Calculated properties

crystal, space group, system, method, remark, density of states within about 0.4 eV of the Fermi energy [states/eV per atom], spin polarization around the Fermi energy [%], total magnetic moment per cell [Bohr magnetons], largest local magnetic moment (spin contribution) [Bohr magnetons]
Mn4GeS8, R-3m, "neutral interstitial N atom (N_i), supercell of 26 atoms", PBEsol, doubtful, 0.485, -4.85, 9.504, 2.464